| Compound | Symmetry | System | Theory | Remark | Result |
|---|---|---|---|---|---|
| ordered In0.5Ga0.5Se | Imm2, no. 44 | - | HSE06+D3 | - | calculated minimum direct band gap 1.470 eV |
| potassium nickel oxide (K3NiO2) | P42/mnm, no. 136 | V(K) (q = 0) center (12-fold site), 24-atom simulation cell, with respect to the elemental phases | DFT-r2SCAN | - | formation energy 0.54 eV |
| In3N2P | Cmc21 | Cd substituting for In (site 3 of 3), 1 in 12 | DFT (LDA) | - | density of states within about 0.4 eV of the Fermi energy 0.126 states/eV per atom |
| BiSb3W2O12 | Cm, no. 8 | - | DFT-HSE06 | doubtful: it includes the strain energy of another functional's geometry | energy of mixing ΔE_mix (reference states: Bi2WO6 and Sb2WO6, both in space group C2/m) 8.553 meV/atom |
| TiTaMnIr | - | (110) film, about 9 Å thick, with Co for the outermost Ir | SCAN+rVV10 | doubtful | magnetic moment 0.20 μB/atom |
| KNaCdSnS4 | I-4, no. 82 | - | r2SCAN+D3(BJ)-ATM | - | calculated largest gap near EF 2.485 eV; calculated highest occupied to lowest unoccupied eigenvalue gap 2.485 eV |
| Al2NP | Cm, no. 8 | (010)-oriented surface, 5.2 Å thick layer | DFT-r2SCAN | - | surface energy 1.21 J/m2 |
| yttrium scandium indium nitride (Y3Sc2InN6) | C2/m, no. 12 | - | TM | - | calculated bandgap energy 0.71 eV |
| intermetallic ZrAgCu | P-6m2, no. 187 | Nb(Zr) center, substituted fraction x = 1/12 | DFT-PBEsol | - | density of states within about 0.4 eV of the Fermi energy 0.607 states/eV per atom |
| MgPt7Sb2P2 | C2/m, no. 12 | - | DFT-r2SCAN | - | cell parameter a 5.487 Å; b-axis lattice constant 5.487 Å; c-axis lattice parameter 14.80 Å |
| ordered In0.5Ga0.5Se0.875Te0.125 | Pm, no. 6 | O(i) (q = 0) center, 32-atom simulation cell, with respect to the elemental phases | HSE06+D3(BJ) | doubtful: it includes the strain energy of another functional's geometry | formation energy -2.18 eV |
| magnesium vanadium oxide (Mg2VO3) | C2/m, no. 12 | Vac(O) (q = 0) center (next to 3 Mg and 3 V), 48-atom simulation cell, with respect to the elemental phases | DFT-r2SCAN | doubtful: it includes the strain energy of another functional's geometry | formation energy 6.29 eV |
| ordered SrPd2P0.5As1.5 | P-4m2, no. 115 | - | DFT-HSE06 | - | density of states within about 0.4 eV of the Fermi energy 0.406 states/eV per atom |
| GdFeO3-type BiRhO3 | - | (001)-oriented surface, 8.0 Å thick layer | DFT-r2SCAN | - | mean nearest-neighbour (NN) spacing 2.047 Å; film thickness (nucleus to nucleus) 6.820 Å; shortest interatomic distance d_min 1.936 Å |
| intermetallic MgAu2Bi | P4/mmm, no. 123 | (110)-oriented surface, 12.1 Å thick layer | PBEsol+D3 | doubtful: it includes the strain energy of another functional's geometry | surface energy 1.26 J/m2 |
| intermetallic Nb2Mn3Rh | P63/mmc, no. 194 | Cu(Rh) center, substituted fraction x = 1/6 | DFT-r2SCAN | - | cell parameter a 4.743 Å; c-axis lattice parameter 8.266 Å; average bond length at the dopant site (12 nearest neighbors) 2.638 Å; atomic volume change ΔΩ/Ω0 -0.590 % |
| ordered Ba0.5Ca0.5 | P4/nmm, no. 129 | (100)-oriented surface, 9.3 Å thick layer | HISS | - | calculated bandgap energy 0.00 eV |
| bismuth gallium tin telluride (BiGaSnTe) | R3m, no. 160 | - | rVV10 | without LO-TO splitting | top zone-centre optical mode 213 cm-1 |
| Pb2SO4F2 | C2/c | Se substituting for F, 1 in 8 | DFT-PBEsol | - | total magnetization of the cell 1 μB |
| scandium titanium platinum nitride (ScTi2PtN) | I4/mcm, no. 140 | V(Ti) (q = 0) center, 30 atoms per supercell | DFT-PBEsol | - | density of states within about 0.4 eV of the Fermi energy 0.722 states/eV per atom |
| intermetallic Co4Ni5 | I4/mmm, no. 139 | (100)-oriented surface, 7.4 Å thick layer | DFT-PBEsol | - | surface energy 2.81 J/m2 |
| palladium boride (Pd2B) | Pnnm, no. 58 | C(B) center, substituted fraction x = 1/8 | r2SCAN+SOC | doubtful: it includes the strain energy of another functional's geometry | substitution energy 1.86 eV |
| Al2TaNbO8 | Cm | Si substituting for Al (site 1 of 2), 1 in 8 | DFT-HSE06 | - | calculated highest occupied to lowest unoccupied eigenvalue gap 0.000 eV |
| intermetallic AgGa7 | Fm-3m, no. 225 | Si(Ga) center (next to 12 Ga), substituted fraction x = 1/28 | DFT (LDA) | doubtful | density of states within about 0.4 eV of the Fermi energy 0.415 states/eV per atom |